With r2SCAN+rVV10 with HSE06 band edges, we obtain for an AgAlO2(11-20)/AlN(10-10) junction an E_v(AgAlO2) - E_v(AlN) of 0.12 eV and an E_c(AgAlO2) - E_c(AlN) of -2.64 eV. Calculations on AlGaAs2(110) with a Ta5Sb4 overlayer with r2SCAN with HSE06 band edges (remark: this method failed its lab check) yield a Φ_Bn of 1.13 eV and a Φ_Bp of 0.61 eV. With r2SCAN+rVV10, we obtain for the Rh2P(110)/AlN(11-20) interface (remark: this method failed a lab check: work of separation) a work of separation of 2.00 J/m². With r2SCAN+rVV10, we obtain for monolayer MoSSe (Se side down) on Td-WTe2 an unrelaxed interfacial cleavage energy of 0.276 J/m², an interlayer spacing at the contact of 3.521 Å, a contact work function of 4.436 eV and an E_vac(with sheet) − E_vac(without sheet) of 0.832 eV. With r2SCAN+rVV10 with HSE06 band edges, we obtain for a Pt2Si(112) contact on Ga2AsP(100) [zincblende (110)] (remark: this method failed a lab check: a barrier's change between two metals on one substrate) a Φ_Bn of 0.97 eV and a Φ_Bp of 0.79 eV. With r2SCAN+rVV10, we obtain for monolayer MoS2 on Co(0001) an unrelaxed interfacial cleavage energy of 1.291 J/m², an interlayer spacing at the contact of 2.177 Å, a contact work function of 5.176 eV and an E_vac(with sheet) − E_vac(without sheet) of -0.301 eV. Calculations on the CdZnTe2(100) [zincblende (110)]/AgCd2GaS4(100) interface with r2SCAN+rVV10 yield a work of separation of 0.37 J/m², a shortest nearest-neighbor distance across the interface of 2.64 Å and an interfacial dipole energy of -0.25 eV. Calculations on Ag(111) in contact with TiO2-terminated BaTiO3(001) with r2SCAN+rVV10 yield a metal–substrate distance of 2.53 Å. Calculations on AlP(001) with a TiN overlayer with r²SCAN yield a specific interfacial energy of 1.96 J/m². With r2SCAN with HSE06 band edges, we obtain for 4H-SiC(000-1) with a Be5Au overlayer (remark: this method failed its lab check) a Φ_Bn of 1.81 eV and a Φ_Bp of 1.32 eV. Calculations on the cubic ZnS(100)/SrBi2Ta2O9(100) interface with r2SCAN+rVV10 yield a shortest nearest-neighbor distance across the interface of 1.97 Å and an interfacial dipole energy of 0.82 eV. Calculations on the IrO2(110)–1L-BiOCl interface with r2SCAN+rVV10 with HSE06 band edges (remark: the sheet didn't stay whole; this method failed a lab check: a barrier's change between two contacts, against spectra) yield a Φ_Bp of 3.23 eV.